First-principles data

With WC, we obtain for cubic GeS (No. 225) a formation energy of -0.28 eV per atom. Experiment gives GeS (Pnma) a formation enthalpy of -69 kJ/mol (298 K).

With PET-OMat-S (machine-learned potential), we obtain for KLiTe (P4/nmm) a formation energy of -1.09 eV per atom.

Calculations on Ta₂CSi (No. 25) with PBEsol yield a formation energy of -0.21 eV per atom.

Calculations on Pd₂Be (No. 139) with PET-OMAD-S (machine-learned potential) yield a formation energy of -0.53 eV per atom.

Calculations on Zr₃CN₂ (No. 164) with r²SCAN+D3(BJ) yield a formation energy of -1.75 eV per atom.

Calculations on SnAgSc (No. 216) with SCAN (remark: doubtful: it includes the strain energy of another functional's geometry) yield a formation energy of -0.59 eV per atom.

Calculations on ZnSiO₃ (No. 167) with PBEsol yield a formation energy of -1.99 eV per atom. In experiments on ZnSiO3 (phase not stated), the formation enthalpy is -1262 kJ/mol.

With r²SCAN, we obtain for Mg₂K₂SbP (No. 74) (remark: doubtful: it includes the strain energy of another functional's geometry) a formation energy of -0.75 eV per atom.